Crystal	Symmetry	Theory	Remark	Result
Sc2MoSi5	I4mm, #107	PET-OMat-S (machine-learned potential)	without LO-TO splitting	highest zone-center phonon frequency 366 cm-1
Sc4Pt3	R-3m	LDA	doubtful: it includes the strain energy of another functional's geometry	formation energy -1.10 eV/atom